When monoclinic RbCoNpS$_3$ [No. 11] is calculated with r2SCAN+rVV10, the minimum cobalt–sulfur bond distance d$_{min}$ is 2.28 Å, the minimum neptunium–sulfur bond distance d$_{min}$ is 2.69 Å and the minimum rubidium–sulfur bond distance d$_{min}$ is 3.34 Å.

We ran r2SCAN+U on Ce2I3Cl3 [P-6] and found that its minimum cerium–chlorine bond distance d$_{min}$ is 2.94 Å and its minimum cerium–iodine bond distance d$_{min}$ is 3.27 Å.

When orthorhombic Sc$_6$RuIr$_5$ [No. 65] is calculated with r2SCAN, the minimum scandium–ruthenium bond distance d$_{min}$ is 2.76 Å and the minimum scandium–iridium bond distance d$_{min}$ is 2.77 Å.

When monoclinic Rh$_3$Ir$_7$ [No. 12] is calculated with r2SCAN, the shortest Ir–Ir distance is 2.69 Å and the minimum rhodium–iridium bond distance d$_{min}$ is 2.69 Å.

When hexagonal Ti$_4$Al$_3$ [No. 191] is calculated with r2SCAN, the shortest Ti–Ti distance is 2.27 Å, the shortest Al–Al distance is 2.57 Å and the minimum titanium–aluminum bond distance d$_{min}$ is 2.88 Å.

We ran r2SCAN+rVV10 on hexagonal ScHBrCl [No. 187] and found that its minimum scandium–hydrogen bond distance d$_{min}$ is 2.04 Å, its minimum scandium–chlorine bond distance d$_{min}$ is 2.64 Å and its minimum scandium–bromine bond distance d$_{min}$ is 2.75 Å.

When tetragonal V$_3$Mo$_2$Fe [No. 123] is calculated with r2SCAN, the minimum vanadium–iron bond distance d$_{min}$ is 2.59 Å and the minimum vanadium–molybdenum bond distance d$_{min}$ is 2.62 Å.

We ran r2SCAN+rVV10 on monoclinic Ba$_8$IrCu$_2$ [No. 12] and found that its shortest Cu–Cu distance is 2.43 Å, its minimum barium–iridium bond distance d$_{min}$ is 2.98 Å and its minimum barium–copper bond distance d$_{min}$ is 3.25 Å.

We ran r2SCAN on monoclinic Rb$_2$HfSi$_2$O$_7$ [No. 11] and found that its minimum silicon–oxygen bond distance d$_{min}$ is 1.61 Å, its minimum hafnium–oxygen bond distance d$_{min}$ is 2.06 Å and its minimum rubidium–oxygen bond distance d$_{min}$ is 2.91 Å.

We ran r2SCAN+U on rhombohedral BaMoF$_6$ [No. 148] and found that its minimum molybdenum–fluorine bond distance d$_{min}$ is 1.97 Å and its minimum barium–fluorine bond distance d$_{min}$ is 2.62 Å.

When MgCuNdSe3 [P21/m, monoclinic] is calculated with r2SCAN, the minimum copper–selenium bond distance d$_{min}$ is 2.46 Å, the minimum magnesium–selenium bond distance d$_{min}$ is 2.66 Å and the minimum neodymium–selenium bond distance d$_{min}$ is 2.97 Å.

When monoclinic CsPuCl$_4$ [No. 14] is calculated with r2SCAN+rVV10, the minimum plutonium–chlorine bond distance d$_{min}$ is 2.65 Å and the minimum cesium–chlorine bond distance d$_{min}$ is 3.41 Å.

When L12 TiIr$_3$ is calculated with r2SCAN, the minimum titanium–iridium bond distance d$_{min}$ is 2.72 Å.

We ran r2SCAN+rVV10 on SnHfK2Te4 [P2/m, monoclinic] and found that its minimum hafnium–tellurium bond distance d$_{min}$ is 2.88 Å, its minimum tin–tellurium bond distance d$_{min}$ is 3.11 Å and its minimum potassium–tellurium bond distance d$_{min}$ is 3.39 Å.

We ran r2SCAN on La3Pt4In2Ge2 [P-3m1] and found that its minimum platinum–germanium bond distance d$_{min}$ is 2.59 Å, its minimum platinum–indium bond distance d$_{min}$ is 2.75 Å and its minimum lanthanum–platinum bond distance d$_{min}$ is 3.02 Å.

We ran r2SCAN on Fe3Se4S2 [Pm] and found that its minimum iron–sulfur bond distance d$_{min}$ is 2.23 Å and its minimum iron–selenium bond distance d$_{min}$ is 2.32 Å.

When monoclinic AgPu(SO$_4$)$_2$ [No. 12] is calculated with r2SCAN, the minimum sulfur–oxygen bond distance d$_{min}$ is 1.44 Å, the minimum silver–oxygen bond distance d$_{min}$ is 2.39 Å and the minimum plutonium–oxygen bond distance d$_{min}$ is 2.39 Å.

We ran r2SCAN on monoclinic Ba$_4$PtIn [No. 11] and found that its minimum barium–platinum bond distance d$_{min}$ is 3.16 Å and its minimum barium–indium bond distance d$_{min}$ is 3.41 Å.

We ran r2SCAN+rVV10 on orthorhombic La$_5$Co$_2$Te$_2$ [No. 63] and found that its shortest Co–Co distance is 2.30 Å, its minimum lanthanum–cobalt bond distance d$_{min}$ is 2.92 Å and its minimum lanthanum–tellurium bond distance d$_{min}$ is 3.29 Å.

When monoclinic PtGe$_2$ [No. 14] is calculated with r2SCAN, the minimum platinum–germanium bond distance d$_{min}$ is 2.49 Å.

When CmBr2 [P63/mmc] is calculated with r2SCAN+rVV10, the Cm–Br nearest-neighbor distance is 2.96 Å.

When orthorhombic Mg$_6$Au$_5$Ge [No. 65] is calculated with r2SCAN, the minimum magnesium–gold bond distance d$_{min}$ is 2.82 Å and the minimum magnesium–germanium bond distance d$_{min}$ is 2.85 Å.

When C15H24N2O4 [P1] is calculated with r2SCAN+rVV10, the minimum hydrogen–nitrogen bond distance d$_{min}$ is 1.03 Å, the minimum carbon–hydrogen bond distance d$_{min}$ is 1.08 Å, the minimum carbon–oxygen bond distance d$_{min}$ is 1.25 Å and the shortest C–C distance is 1.39 Å.

When Sr2PtZn2 [C2/m] is calculated with r2SCAN, the minimum platinum–zinc bond distance d$_{min}$ is 2.58 Å and the minimum strontium–zinc bond distance d$_{min}$ is 3.15 Å.

When monoclinic PtPoBr$_2$ [No. 11] is calculated with r2SCAN+rVV10, the minimum platinum–bromine bond distance d$_{min}$ is 2.60 Å, the minimum platinum–polonium bond distance d$_{min}$ is 2.67 Å and the minimum polonium–bromine bond distance d$_{min}$ is 3.02 Å.

When tetragonal Ta$_3$Nb$_4$V [No. 123] is calculated with r2SCAN, the minimum niobium–vanadium bond distance d$_{min}$ is 2.79 Å and the minimum tantalum–niobium bond distance d$_{min}$ is 2.85 Å.

We ran r2SCAN on orthorhombic CaLaPH$_2$ [No. 63] and found that its minimum calcium–hydrogen bond distance d$_{min}$ is 2.29 Å, its minimum lanthanum–hydrogen bond distance d$_{min}$ is 2.48 Å and its minimum calcium–phosphorus bond distance d$_{min}$ is 2.86 Å.

We ran r2SCAN on monoclinic Th$_2$OsAg [No. 11] and found that its minimum thorium–osmium bond distance d$_{min}$ is 2.83 Å and its minimum osmium–silver bond distance d$_{min}$ is 3.08 Å.

When Al7Au3Ce [R-3c, rhombohedral] is calculated with r2SCAN, the minimum gold–aluminum bond distance d$_{min}$ is 2.59 Å and the minimum cerium–gold bond distance d$_{min}$ is 3.27 Å.

When tetragonal Li$_2$Sc$_2$NiPdPb$_2$ [No. 115] is calculated with r2SCAN, the minimum lithium–lead bond distance d$_{min}$ is 2.77 Å, the minimum nickel–lead bond distance d$_{min}$ is 2.77 Å, the minimum lithium–scandium bond distance d$_{min}$ is 2.79 Å and the minimum scandium–palladium bond distance d$_{min}$ is 2.83 Å.

We ran r2SCAN on Y2Ir3AlSi4 [P-4m2] and found that its minimum iridium–silicon bond distance d$_{min}$ is 2.36 Å, its minimum aluminum–silicon bond distance d$_{min}$ is 2.51 Å and its minimum yttrium–silicon bond distance d$_{min}$ is 3.08 Å.

When Co2NdP2 [I4/mmm, tetragonal] is calculated with r2SCAN, the minimum cobalt–phosphorus bond distance d$_{min}$ is 2.23 Å and the minimum neodymium–phosphorus bond distance d$_{min}$ is 3.07 Å.